Simulation summary

GaInLi2Se4 (space group I-42m) by DFT-LDA (remark: without LO-TO splitting) → highest optical phonon frequency at Γ 414 cm⁻¹
Co4Si (space group I4/m), spins ferromagnetic by WC (remark: doubtful: it includes the strain energy of another functional's geometry) → E_form -0.22 eV/atom
SbNO2Cl6 (space group Cmmm) by rev-vdW-DF2 → V/N 23.9 A^3/atom
wurtzite GaP (space group P63mc), at 6 GPa by SCAN+rVV10 → hole conductivity effective mass (directional harmonic mean) 0.296 m_e [experiment: GaP (cubic, F-43m) at ambient pressure: hole mass 0.6 m_e]
RhCrCoSe4 (space group Cm), collinear up-up-down state by DFT (PBEsol) → theoretical VBM–CBM gap 0.00 eV
MgMnCoPt (space group F-43m) by LDA (VWN) → density of states within about 0.2 eV of the Fermi energy 0.690 states/eV per atom, mean Fermi velocity ⟨vF⟩ 2.264 10⁵ m/s, spin polarisation of the electronic states near the Fermi level 6.22 %, largest local spin magnetic moment μ_spin 3.204 μ_B
InAg4Sc5 (space group P4/mmm) by DFT (PBEsol) → density of states within about 0.2 eV of the Fermi energy 0.856 states/eV per atom
V2ZnO4 (space group I4_1/amd), +3% biaxial (001) strain at constant perpendicular cell length by DFT (PBEsol) → total magnetic moment per atom 0.00 μB per atom
CuNiO2 (space group Pmmm), +0.5% uniaxial strain along [010] by DFT (r2SCAN) → density of states within about 0.4 eV of the Fermi energy 0.495 states/eV per atom, elastic strain energy 0.144 meV per atom, applied uniaxial stress (σ > 0 for tension) 1.002 GPa
MoZrHf2O8 (space group P-42m) by PBE0 → largest local spin magnetic moment μ_spin 1.737 μ_B
In3Au2Sb3P2 (space group C2/m) by DFT (PBEsol) → lattice parameter along the a axis 13.89 Å, cell parameter along the b axis 3.877 Å, lattice parameter c 9.844 Å, ρ 8.527 g/cm³, mean nearest-neighbour (NN) spacing 2.687 Å, cell angle beta (conventional cell) 121.1 degrees
CS2 (space group Cmce), under biaxial strain of -0.8% in the (001) plane by rVV10 → theoretical direct gap Eg,dir 2.679 eV
Al5InAs3P3 (space group P3m1), at p = 6 GPa by CHGNet 0.3.0 (machine-learned potential) → V/N 21.3 A^3/atom
MnS2 (space group P6_3mc), under biaxial strain of -2.4% in the (0001) plane by optB88-vdW → density of states within about 0.2 eV of the Fermi energy 0.467 states/eV per atom, spin polarisation of the electronic states near the Fermi level -15.28 %, largest local spin magnetic moment μ_spin 2.691 μ_B [experiment: unstrained MnS2 (Pa-3): ordered moment 5 μB (for Mn, 4.2 K)]
ordered Hf0.5Ti0.5S2 (space group P-3m1) by HSE06+D3(BJ) → theoretical direct gap Eg,dir 1.107 eV, hole conductivity effective mass (directional harmonic mean) 2.625 m_e
Y2S2Te (space group I4/mmm) by WC → theoretical direct gap Eg,dir 1.018 eV
Ni3Fe2Ge (space group P-3m1) by TM → total magnetic moment per atom 1.00 μB per atom
B1 ZrN by MACE-MPA-0 (machine-learned potential) → polycrystalline longitudinal sound velocity 7.667 km/s, shear sound speed (polycrystalline) 4.220 km/s, θD from the mean sound velocity 607.6 K [experiment: Debye temperature 515 K (B1, calorimetric, computed per mole of metal atoms only, low-temperature specific heat)]
Hf2W2C3 (space group C2/m), on the lattice of Hf2Ta2C3 by DFT (r2SCAN) → density of states within about 0.2 eV of the Fermi energy 0.385 states/eV per atom
bcc Co by r2SCAN+SOC → total magnetic moment per atom 1.93 μB per atom [experiment: saturation moment per atom 1.41 μB (bcc)]
CaRu2BPb2 (space group P4/mmm) by HSEsol → density of states within about 0.2 eV of the Fermi energy 0.203 states/eV per atom
Ag2CoMgCs2S4 (space group C222) by DFT (PBEsol) → V/N 25.2 A^3/atom
SnRhTiLi (space group F-43m) by DFT (r2SCAN) → E_form -0.72 eV/atom
NiTa2TiSi4 (space group Pmm2) by hybrid DFT (HSE06) → θD from the mean sound velocity 356.1 K